First-principles data

oxygen vacancy (V_O) in the vicinity of the Al<sub>2</sub>O<sub>3</sub>/In<sub>0.5</sub>Ga<sub>0.5</sub>As(110) interface, 4.2 Å into the amorphous Al2O3 from interface 2, the lower (110) face of In0.5Ga0.5As against Al2O3, at a site bonded to 3 Al / r²SCAN (remark: one site in one model; shallow levels aren't counted; includes a wider rearrangement of the stack; a lower structure may be missing) / charge state stable throughout the band gap of In<sub>0.5</sub>Ga<sub>0.5</sub>As 2 e